Computed values

r2SCAN gives Al2NiS4 [P4122, no. 91] a shear elastic modulus of 54.1 GPa, an E-modulus of 138 GPa, a Poisson's ratio of 0.27, a crystallographic density Dx of 3.28 g/cm³, a hydrostatic bulk modulus of 101 GPa and a universal anisotropy of 0.60.
HSE06 predicts that Ba2Ce3S8 [C2/m] has a calculated direct band gap of 2.30 eV and a calculated SOC-corrected band gap of 2.13 eV.
r2SCAN gives AgMg5Ca6 [Cmmm, no. 65] a density of states at the Fermi level of 0.70 per eV per atom.
r2SCAN predicts that Os3SrBa2O12 [R-3m, no. 166] has a mean Bader basin volume V_Bader of Ba of 24.0 Å3, a mean Bader basin volume V_Bader of Sr of 16.2 Å3, a mean Bader basin volume V_Bader of Os of 10.2 Å3 and a mean Bader basin volume V_Bader of O of 13.1 Å3.
r2SCAN gives EuPtSb [Pnma] (remark: metallic, and in good metals electrons carry most of the heat) a Pugh's ratio B/G of 2.10, a longitudinal acoustic velocity of 3.66 km s⁻¹, a transverse elastic wave velocity vt of 1.98 km s⁻¹, an average sound velocity of 2.21 km s⁻¹, a characteristic Debye temperature Θ of 230 K and a minimal lattice thermal conductivity (k_min) of 0.52 W/m·K.
r2SCAN+U predicts that MoSn2O6 [P321, no. 150] has a per-atom electron population of the occupied O(2p) states of 5.0 and a barycentre of the filled part of the O 2p band referenced to the valence band edge Ev of -3.72 eV.
r2SCAN+rVV10 predicts that Sc6BiSb2Te3 [C2/m] has a per-atom electron population of the occupied Te(5p) states of 4.7 and an occupied Te 5p band centre relative to EF of -4.41 eV.
HSE06 predicts that CrAcSbO6 [Cc, no. 9] has a calculated direct band gap of 2.84 eV and a calculated SOC-corrected band gap of 2.80 eV.